DFT results

Formula  Symmetry  Method  Result
Fe<sub>2</sub>BaSe<sub>3</sub>  Pmc2<sub>1</sub>, No. 26  r2SCAN+rVV10  rms displacement along one axis at 298 K (Ba) 0.144 Å; rms displacement along one axis at 298 K (Fe) 0.104 Å; rms displacement along one axis at 298 K (Se) 0.121 Å
C<sub>8</sub>H<sub>8</sub>Br<sub>2</sub>CoN<sub>2</sub>S<sub>2</sub>  C2/c, No. 15  r2SCAN+rVV10 and HSE06  highest polar longitudinal frequency 3479 cm-1